Task: estimate the MACE-MPA-0 (machine-learned potential) result for AgGaSeTe in Cc (-1.2% (001) biaxial strain).
Answer: strain energy 1.029 meV per atom and average in-plane stress (σ$_{xx}$ + σ$_{yy}$)/2 (tensile > 0) -0.493 GPa